According to r2SCAN+rVV10, CsAmSe₂ (R3̄m) has a resistivity times mean free path along worst axis of 322 ×10⁻¹⁶ Ω m² and a spin polarisation of current of 100 %.
At the r²SCAN level, ScZr₃Ir₄ (Pmmm) shows a volume of 17 Å³ per atom.